First-principles data

Task: estimate the rigid-ion Morse (force field) result for Ge3SiO8 (P2/m, #10) (under uniaxial strain of +0.8% in the [001] direction).
Answer: V/N 9 A^3/atom

Q: What does r²SCAN+rVV10 give for RuIr (Pm-3m, #221)?
A: The D(E) averaged from about 0.2 eV below to about 0.2 eV above E_F is 1.136 states/eV per atom, the average v_F is 5.867 10⁵ m/s, the spin polarization near the Fermi level is -26.31 % and the largest local magnetic moment (spin contribution) is 1.367 Bohr magnetons.

Task: estimate the PBEsol result for AgCuCl2 (R-3m, #166).
Answer: V/N 18 A^3/atom

Task: estimate the r2SCAN result for Ir4Cd (R-3m, #166) (ε_biax = +1.5% in the (0001) plane).
Answer: lattice parameter a 2.806 Å, lattice parameter c 33.89 Å, calculated density 19.00 g cm⁻³, mean nearest-neighbour distance 2.718 Å, shortest Cd nearest-neighbour distance 2.806 Å and longest Cd bond length in the first coordination shell 2.895 Å

Task: estimate the PBE result for Ba2TiSnO6 (P4/mmm, #123) (under uniaxial strain of +2.4% in the [001] direction) (remark: doubtful).
Answer: hole conductivity effective mass (directional harmonic mean) 1.171 m_0

Task: estimate the r2SCAN result for NaMnMo2O8 (C2/c, #15).
Answer: largest local magnetic moment (spin contribution) 3.720 Bohr magnetons

Q: What does PBE give for Hf3ZrN4 (Cmmm, #65)?
A: The D(E) averaged from about 0.2 eV below to about 0.2 eV above E_F is 0.309 states/eV per atom.

Q: What does LDA give for ZnSnO2 (I4mm, #107)?
A: The calculated E_g is 1.3 eV.

Task: estimate the r2SCAN result for ScNbSi (Fmmm, #69) (shear strain of +0.75% between the [001] and [010] directions).
Answer: D(E) averaged from about 0.2 eV below to about 0.2 eV above E_F 0.467 states/eV per atom, strain energy 0.240 meV/atom and τ 0.589 GPa

Task: estimate the r²SCAN0 result for wurtzite CdSe (under 4 GPa).
Answer: calculated E_g 2.9 eV
As measured, CdSe (wurtzite, P63mc) at ambient pressure has a band gap of 1.75 eV (298 K).

Q: What does rev-vdW-DF2 give for WSn3Se3Te5 (P3m1, #156)?
A: The calculated density is 7.165 g cm⁻³, the mean nearest-neighbour distance is 2.877 Å, the lattice parameter a is 3.759 Å, the lattice parameter c is 26.80 Å and the mean Sn-site bond distance (CN = 6) is 2.938 Å.

Task: estimate the rigid-ion Morse (force field) result for CaSrTi2O6 (Fm-3m).
Answer: V/N 12 A^3/atom